Calculated properties

1. interstitial C at the asymmetric 52.2° grain boundary (3 -4 0)/(2 -11 10) (Σ75) in CsCl-type NiAl, site ranked 98 of 108 from the most stable by a learned potential, 0.81 solute atoms per nm²: PBEsol (remark: not checked against measurements; may depend on the cell's size) segregation energy E$_{seg}$ referenced to the lowest-energy site in bulk NiAl (negative = favorable) -0.02 eV